Calculated properties

compound	symmetry	case	observed	functional	remark	result
In₃Ga₄As₇	P1	-	-	TPSSh	-	computed widest gap near the Fermi level 0.622 eV; computed gap between filled and empty levels 0.622 eV
In₇GaAs₆Sb₂	Pm	Oᵢ⁰, simulation box of 32 atoms	-	SCAN0	doubtful	computed widest gap near the Fermi level 0.648 eV; computed gap between filled and empty levels 0.648 eV
Li₅AlS₄	P2₁/m	Al_S⁰ (site 2 of 3), simulation box of 40 atoms	-	DD-RSH-CAM	doubtful	computed widest gap near the Fermi level 2.123 eV
MgV₂ZrO₆	R3	Vac_O⁰ (site 2 of 2), simulation box of 40 atoms	-	HSEsol	doubtful	computed widest gap near the Fermi level 0.960 eV
InAsS₃	-	freestanding sheet	-	HSEsol	-	computed widest gap near the Fermi level 1.573 eV; computed gap between filled and empty levels 1.573 eV
MnBiS2Br	C2/m	In substituting for Mn (next to 4 Br and 2 S), 1 in 6	-	TM	not the ground state	computed widest gap near the Fermi level 0.259 eV; computed gap between filled and empty levels 0.116 eV
Y₂Sc₃In₃N₈	P4̄m2	C_N (next to 2 In, 2 Sc and 2 Y), substitution level 1/16	-	r²SCAN	doubtful	computed widest gap near the Fermi level 0.217 eV
Na₂PtTe₂	Cmc2₁	V_Te⁰ (7-fold site), simulation box of 30 atoms	-	HSE06	-	computed widest gap near the Fermi level 0.781 eV; computed gap between filled and empty levels 0.781 eV
MgHgSn2P4	I-4	Se substituting for P, 1 in 16	-	HSE06	-	computed widest gap near the Fermi level 1.092 eV; computed gap between filled and empty levels 0.000 eV
HfZrS₂Se₂	-	freestanding sheet	-	HSE06	-	computed widest gap near the Fermi level 1.556 eV; computed gap between filled and empty levels 1.556 eV
rutile tin(IV) oxide	-	-	band gap = 3.6 eV (bulk)	LDA	-	computed widest gap near the Fermi level 1.304 eV; computed gap between filled and empty levels 1.304 eV
ordered In₀.₂Ga₀.₈P	I4̄	Zn_Ga, substitution level 1/12	-	PBEsol	-	computed widest gap near the Fermi level 1.452 eV; computed gap between filled and empty levels 0.000 eV